formula	symmetry	system	functional	remark	result
Sr3O5C	I4/mcm, no. 140	nitrogen-on-oxygen substitution, 16l site at (0.12, 0.62, 0.33), under the defect's most favorable growth conditions	r²SCAN with HSE06 band edges	-	formation energy with the Fermi level at midgap 1.43 eV
Al2Ca3As4	C2/c, no. 15	lithium-on-calcium substitution, Wyckoff site 8f, x = 0.12, y = 0.37, z = 0.98	r²SCAN with HSE06 band edges	-	E(0/-) - E_VBM 0.01 eV; E_CBM - E(0/-) 1.72 eV
VP2S6	P1, no. 1	-	r²SCAN+rVV10	-	electron affinity of the monolayer 5.85 eV; single-layer total magnetization 1 μB per formula unit; layer thickness between outermost atomic planes 3.17 angstrom; layer strain upon isolation from the bulk 0.2 %; layer-to-layer distance in the crystal 6.29 angstrom; shortest interlayer contact 3.62 angstrom
MgCdZn2Te4	I-42m	Li on Zn's site, in the growth that favours it most	r²SCAN+rVV10 with HSE06 band edges	-	defect formation energy at the valence band maximum (q = +1) 1.43 eV; defect formation energy at the valence band maximum (q = 0) 1.04 eV; defect formation energy at the valence band maximum (q = -1) 1.11 eV
PtLa2As2(10-10) slab	P6_3/mmc, no. 194	outermost layer As (out of La2As), subsurface 2 La (out of La2As) and Pt2As2	r²SCAN+rVV10	-	isotropic surface stress f (tensile positive) 1.0 N/m
B1 strontium telluride	-	antimony-on-tellurium substitution, at the chemical potential limit most favorable to the defect	r²SCAN+rVV10 with HSE06 band edges	-	defect formation energy at the valence band maximum (q = +3) 1.35 eV; defect formation energy at the valence band maximum (q = +2) 1.09 eV; defect formation energy at the valence band maximum (q = +1) 0.65 eV; defect formation energy at the valence band maximum (q = 0) 0.93 eV; defect formation energy at the valence band maximum (q = -1) 1.84 eV
RuMn2V3(1 0 3) slab	P4/mmm, no. 123	outermost layer RuMn2V3, subsurface RuMn2V3	r2SCAN	-	surface relaxation Δz of the outer Mn atoms (relative to the slab center, outward positive) -0.03 angstrom; surface relaxation Δz of the outer Ru atoms (relative to the slab center, outward positive) -0.20 angstrom
Gd3NbO7	Cmcm	(110) surface, ending in half a plane of O over 3 O, from the bulk band edges	HSE06	-	electron affinity χ 3.2 eV
Ba2LaC3O9F(0 0 1) slab	P2_1/m, no. 11	outermost layer O, subsurface C, from the bulk band edges	HSE06	-	VBM depth below vacuum 6.9 eV
AlTa4C3 MAX phase(0001) slab	-	outermost layer Ta, subsurface C and, on the other side, outermost layer Al, subsurface Ta	r2SCAN	-	average surface energy 2.38 J/m²; mean direction-averaged surface stress (tensile positive) 2.5 N/m
monoclinic lanthanum scandium borate(1 0 -2) slab	C2/c, no. 15	outermost layer half a layer of B4O12, subsurface LaSc3	r2SCAN	-	energy of filled surface states above the top of the valence band 0.77 eV; depth of empty surface states below the conduction band minimum 0.37 eV; isotropic surface stress f (tensile positive) 0.6 N/m
Ir3Se8	R-3, no. 148	dilute limit of Cu doping	r2SCAN	it replaces Ir; with a chemical potential of -1.3 eV for the replaced atom	solution energy relative to the elemental solute -0.75 eV